Calculated properties

- trigonal SnSi2CGe2 in P3m1: r2SCAN+rVV10 near-Fermi-level density of states (DOS, window half-width ≈ 0.2 eV) 0.234 states/eV per atom
- monoclinic ordered Hf0.5Zr0.5N in C2/m, uniaxial [010] strain of -3.6%: PW91 near-Fermi-level density of states (DOS, window half-width ≈ 0.2 eV) 0.304 states/eV per atom
- tetragonal Mn3Ag2Al5 in P4/mmm: DFT-LDA near-Fermi-level density of states (DOS, window half-width ≈ 0.2 eV) 0.492 states/eV per atom, electron spin polarization in an energy window around E_F -30.22 %, highest spin magnetic moment among all atomic sites 2.171 Bohr magnetons
- Mo3Sn in Pm-3n, on the lattice of Nb3Sn: DFT (PBEsol) near-Fermi-level density of states (DOS, window half-width ≈ 0.2 eV) 0.663 states/eV per atom
- rhombohedral TaAl in R-3m: RPBE near-Fermi-level density of states (DOS, window half-width ≈ 0.2 eV) 0.639 states/eV per atom, ⟨v_F⟩ 4.748 10⁵ m/s
- tetragonal ordered Co2Hf0.5Zr0.5Si2 in P4/mmm, uniaxial [110] strain of +2.4%: r2SCAN+rVV10 near-Fermi-level density of states (DOS, window half-width ≈ 0.2 eV) 0.515 states/eV per atom
- B2 MgLi in Pm-3m: DFT (PBE) near-Fermi-level density of states (DOS, window half-width ≈ 0.2 eV) 0.417 states/eV per atom, ⟨v_F⟩ 9.182 10⁵ m/s, Hill shear modulus 16.87 GPa, isotropic Young's modulus in the Voigt–Reuss–Hill (VRH) scheme 41.59 GPa, elastic stiffness coefficient c11 36.00 GPa, elastic stiffness coefficient c12 20.92 GPa
- monoclinic Fe2Co2BC in Pm, uniaxial [100] strain of +3%: DFT (PBEsol) near-Fermi-level density of states (DOS, window half-width ≈ 0.2 eV) 0.874 states/eV per atom, electron spin polarization in an energy window around E_F -54.93 %, highest spin magnetic moment among all atomic sites 1.681 Bohr magnetons, energy relative to the unstrained structure 4.003 meV atom⁻¹, uniaxial normal stress (compression negative) 4.559 GPa
- monoclinic Pt3PdGeSi3 in Pm, uniaxial [010] strain of +2%: DFT (PBEsol) near-Fermi-level density of states (DOS, window half-width ≈ 0.2 eV) 0.238 states/eV per atom, energy relative to the unstrained structure 2.414 meV atom⁻¹, uniaxial normal stress (compression negative) 2.566 GPa
- monoclinic SnHgSeTe in Pm: DFT-LDA (remark: doubtful) near-Fermi-level density of states (DOS, window half-width ≈ 0.2 eV) 0.369 states/eV per atom, ⟨v_F⟩ 6.270 10⁵ m/s
- cubic Mg7Nb in Fm-3m: DFT (PBE) (remark: doubtful) near-Fermi-level density of states (DOS, window half-width ≈ 0.2 eV) 0.391 states/eV per atom
- monoclinic ordered Pt2Ge0.5Si0.5 in C2/m, at 6 gigapascals: DFT (PBEsol) near-Fermi-level density of states (DOS, window half-width ≈ 0.2 eV) 0.247 states/eV per atom